Simulation summary

amorphous Hf-doped La₂O₃ (17 cation % Hf); r²SCAN+rVV10 (remark: a learned potential made the glass); harmonic heat capacity (100 K) 0.163 J/(g K); harmonic heat capacity (150 K) 0.228 J/(g K); harmonic heat capacity (200 K) 0.271 J/(g K); harmonic heat capacity (250 K) 0.300 J/(g K); harmonic heat capacity (300 K) 0.319 J/(g K); harmonic heat capacity (400 K) 0.341 J/(g K)
amorphous germanium-silicon-antimony-selenium (27 at.% Ge, 22 at.% Si, 12 at.% Sb and 39 at.% Se); r²SCAN+rVV10 (remark: a learned potential made the glass); harmonic heat capacity (500 K) 0.339 J/(g K); harmonic heat capacity (600 K) 0.342 J/(g K)
amorphous Zr65Au13Ni12Si10; r²SCAN (remark: a learned potential made the glass); harmonic heat capacity (100 K) 0.180 J/(g K); harmonic heat capacity (150 K) 0.218 J/(g K); harmonic heat capacity (200 K) 0.235 J/(g K); harmonic heat capacity (250 K) 0.245 J/(g K); harmonic heat capacity (300 K) 0.250 J/(g K); harmonic heat capacity (400 K) 0.256 J/(g K)
a-Si₂₂.₉Al₁₁.₆Zr₄.₃O₄₀.₄N₂₀.₈; r²SCAN+rVV10 (remark: a learned potential made the glass); harmonic heat capacity (100 K) 0.204 J/(g K); harmonic heat capacity (150 K) 0.348 J/(g K); harmonic heat capacity (200 K) 0.474 J/(g K); harmonic heat capacity (250 K) 0.580 J/(g K); harmonic heat capacity (300 K) 0.667 J/(g K); harmonic heat capacity (400 K) 0.795 J/(g K)
amorphous B-doped SiO₂ (18 cation % B); r²SCAN+rVV10 (remark: a learned potential made the glass; the cells have voids); harmonic heat capacity (500 K) 1.00 J/(g K); harmonic heat capacity (600 K) 1.07 J/(g K)
a-Al-Mg-O (cation ratio Al:Mg = 51:49); r²SCAN+rVV10 (remark: a learned potential made the glass); harmonic heat capacity (100 K) 0.257 J/(g K); harmonic heat capacity (150 K) 0.447 J/(g K); harmonic heat capacity (200 K) 0.610 J/(g K); harmonic heat capacity (250 K) 0.739 J/(g K); harmonic heat capacity (300 K) 0.838 J/(g K); harmonic heat capacity (400 K) 0.971 J/(g K)
amorphous molybdenum-titanium-tantalum alloy (72 at.% Mo, 16 at.% Ti and 12 at.% Ta); r²SCAN (remark: a learned potential made the glass; some cells are partly ordered); harmonic heat capacity (100 K) 0.162 J/(g K); harmonic heat capacity (150 K) 0.204 J/(g K); harmonic heat capacity (200 K) 0.223 J/(g K); harmonic heat capacity (250 K) 0.233 J/(g K); harmonic heat capacity (300 K) 0.239 J/(g K); harmonic heat capacity (400 K) 0.245 J/(g K)
amorphous Si45C23H21N11 at 2.408 g/cm³; r²SCAN+rVV10 (remark: a learned potential made the glass); harmonic heat capacity (100 K) 0.196 J/(g K); harmonic heat capacity (150 K) 0.369 J/(g K); harmonic heat capacity (200 K) 0.533 J/(g K); harmonic heat capacity (250 K) 0.676 J/(g K); harmonic heat capacity (300 K) 0.796 J/(g K); harmonic heat capacity (400 K) 0.972 J/(g K)
a-La-Hf-Bi-O (cation ratio La:Hf:Bi = 50:40:10); r²SCAN+rVV10 (remark: a learned potential made the glass); harmonic heat capacity (100 K) 0.142 J/(g K); harmonic heat capacity (150 K) 0.200 J/(g K); harmonic heat capacity (200 K) 0.242 J/(g K); harmonic heat capacity (250 K) 0.271 J/(g K); harmonic heat capacity (300 K) 0.291 J/(g K); harmonic heat capacity (400 K) 0.316 J/(g K)
amorphous germanium-antimony-tellurium-sulfur (9 at.% Ge, 15 at.% Sb, 56 at.% Te and 20 at.% S); r²SCAN+rVV10 (remark: a learned potential made the glass); harmonic heat capacity (100 K) 0.183 J/(g K); harmonic heat capacity (150 K) 0.209 J/(g K); harmonic heat capacity (200 K) 0.221 J/(g K); harmonic heat capacity (250 K) 0.228 J/(g K); harmonic heat capacity (300 K) 0.232 J/(g K); harmonic heat capacity (400 K) 0.237 J/(g K)
amorphous germanium-silicon-selenium (5 at.% Ge, 15 at.% Si and 80 at.% Se); r²SCAN+rVV10 (remark: a learned potential made the glass); harmonic heat capacity (500 K) 0.340 J/(g K); harmonic heat capacity (600 K) 0.344 J/(g K)
amorphous germanium-tellurium-sulfur (20 at.% Ge, 58 at.% Te and 22 at.% S); r²SCAN+rVV10 (remark: a learned potential made the glass); harmonic heat capacity (500 K) 0.256 J/(g K); harmonic heat capacity (600 K) 0.257 J/(g K)
a-Si₃₃.₂Mg₉.₉O₁₈.₂N₃₈.₇; r²SCAN+rVV10 (remark: a learned potential made the glass); harmonic heat capacity (500 K) 0.984 J/(g K); harmonic heat capacity (600 K) 1.05 J/(g K)
amorphous Ti53Ta30Al17 oxide; r²SCAN+rVV10 (remark: a learned potential made the glass); harmonic heat capacity (500 K) 0.566 J/(g K); harmonic heat capacity (600 K) 0.589 J/(g K)
amorphous gallium-arsenic-tellurium (10 at.% Ga, 16 at.% As and 74 at.% Te); r²SCAN+rVV10 (remark: a learned potential made the glass); harmonic heat capacity (100 K) 0.177 J/(g K); harmonic heat capacity (150 K) 0.198 J/(g K); harmonic heat capacity (200 K) 0.207 J/(g K); harmonic heat capacity (250 K) 0.211 J/(g K); harmonic heat capacity (300 K) 0.214 J/(g K); harmonic heat capacity (400 K) 0.217 J/(g K)
amorphous tin-tellurium-selenium (15 at.% Sn, 78 at.% Te and 7 at.% Se); r²SCAN+rVV10 (remark: a learned potential made the glass); harmonic heat capacity (500 K) 0.201 J/(g K); harmonic heat capacity (600 K) 0.202 J/(g K)
a-Al-Hf-La-O (cation ratio Al:Hf:La = 67:17:16); r²SCAN+rVV10 (remark: a learned potential made the glass); harmonic heat capacity (500 K) 0.577 J/(g K); harmonic heat capacity (600 K) 0.603 J/(g K)
a-Al₂₃Mg₁₃.₁Y₉O₄₂.₂N₁₂.₆; r²SCAN+rVV10 (remark: a learned potential made the glass); harmonic heat capacity (500 K) 0.827 J/(g K); harmonic heat capacity (600 K) 0.863 J/(g K)
amorphous germanium-arsenic-tellurium (9 at.% Ge, 47 at.% As and 44 at.% Te); r²SCAN+rVV10 (remark: a learned potential made the glass); harmonic heat capacity (100 K) 0.190 J/(g K); harmonic heat capacity (150 K) 0.220 J/(g K); harmonic heat capacity (200 K) 0.234 J/(g K); harmonic heat capacity (250 K) 0.241 J/(g K); harmonic heat capacity (300 K) 0.245 J/(g K); harmonic heat capacity (400 K) 0.249 J/(g K)
a-Sn-Ga-In-Zn-O (cation ratio Sn:Ga:In:Zn = 61:18:12:9); r²SCAN+rVV10 (remark: a learned potential made the glass); harmonic heat capacity (500 K) 0.463 J/(g K); harmonic heat capacity (600 K) 0.478 J/(g K)
amorphous Si74Mg18B8 oxynitride with 15% N; r²SCAN+rVV10 (remark: a learned potential made the glass; the cells have voids); harmonic heat capacity (100 K) 0.256 J/(g K); harmonic heat capacity (150 K) 0.416 J/(g K); harmonic heat capacity (200 K) 0.552 J/(g K); harmonic heat capacity (250 K) 0.666 J/(g K); harmonic heat capacity (300 K) 0.761 J/(g K); harmonic heat capacity (400 K) 0.904 J/(g K)
a-Sn-In-Ga-Si-O (cation ratio Sn:In:Ga:Si = 35:26:24:15); r²SCAN+rVV10 (remark: a learned potential made the glass); harmonic heat capacity (500 K) 0.500 J/(g K); harmonic heat capacity (600 K) 0.519 J/(g K)
amorphous copper-calcium-boron alloy (56 at.% Cu, 32 at.% Ca and 12 at.% B); r²SCAN (remark: a learned potential made the glass); harmonic heat capacity (500 K) 0.485 J/(g K); harmonic heat capacity (600 K) 0.489 J/(g K)
a-IGO (Ga:In = 64:36); r²SCAN+rVV10 (remark: a learned potential made the glass); harmonic heat capacity (500 K) 0.507 J/(g K); harmonic heat capacity (600 K) 0.524 J/(g K)